First-principles data

SrFe2Sb2 (P-3m1), on the lattice of SrMn2Sb2
functional: HSE06
remark: doubtful: it relaxed to a cell whose proportions differ from the given one's by over 8%
calculated band gap: 0.00 eV

antiperovskite La3AlC
functional: r2SCAN
remark: without LO-TO splitting
highest zone-center phonon frequency: 137 cm-1

trigonal LiScSe2 (P-3m1)
functional: WC
hole mass (harmonic mean over directions): 0.358 m_e

CaTlO6I (P312)
functional: PBEsol
mean electron effective mass: 0.40 m_e

cubic ordered Sc0.75Al0.25N (Pm-3m)
functional: HSE12s
calculated smallest direct gap: 1.611 eV

CoNi (R-3m)
functional: HSE06
calculated band gap: 0.00 eV

SnGe (P3m1), at 3 GPa
functional: WC
density of states within about 0.2 eV of the Fermi level: 0.147 states/eV per atom

trigonal PdCo2InSb (P3m1)
functional: PBEsol+DMFT
largest lasting moment of a d shell in the paramagnet: 0.348 μB
largest instantaneous moment of a d shell: 1.449 μB
mass enhancement of the quasiparticles: 1.537